At the r²SCAN+rVV10 and r²SCAN level, Ga3AsTeSe2 in #8 shows an isotropic average of the electronic dielectric tensor of 8.96.
At the r²SCAN+rVV10 and r²SCAN level, Pd2Se3 in #63 shows an isotropic average of the electronic dielectric tensor of 12.75.
According to r²SCAN+rVV10 and r²SCAN, BaCaZnBi2 in #36 has an isotropic average of the electronic dielectric tensor of 13.97.
According to r²SCAN+rVV10 and r²SCAN, Ga2GeTe4 in #82 has an isotropic average of the electronic dielectric tensor of 11.50.